Simulation summary

Compound; Space group; Case; Method; Remark; Enthalpy of formation [eV atom⁻¹]
Ti2Fe2Rh2SiAl; P-4m2, no. 115; -; r²SCAN; -; -0.71
gold cobalt sulfide AuCoS2; P6_3/mmc, no. 194; -; r²SCAN; -; -0.46
copper zinc arsenide CuZnAs; P6_3mc, no. 186; -; r²SCAN; -; -0.11
Ba2GdSbO6 double perovskite; -; -; HSE06; doubtful: it includes the strain energy of another functional's geometry; -2.76
sodium barium beryllium fluoride Na2BaBe2F8; R-3m, no. 166; -; PET-MAD-S 1.6 (machine-learned potential); -; -3.57
NiCo6Al intermetallic; P4/mmm, no. 123; -; LDA; -; -0.10
Hf6Sn2As; P-62m; -; optB88-vdW; doubtful: it includes the strain energy of another functional's geometry; -0.43
PdAgZnAl intermetallic; P-43m, no. 215; -; r²SCAN; -; -0.40
Y2CoPdSi2; Pmmn; -; GGA-PBE; -; -0.85
ordered ScTe0.75Se0.25; Cmmm, no. 65; Imma-ordered, unlike-pair fraction 42%; PET-MAD-S 1.6 (machine-learned potential); -; -1.43
Ti6CrOsRu4 intermetallic; Immm, no. 71; -; HSE06; doubtful; -0.80
niobium vanadium germanide NbV3Ge8; Immm, no. 71; -; SOGGA11; doubtful: it includes the strain energy of another functional's geometry; -0.26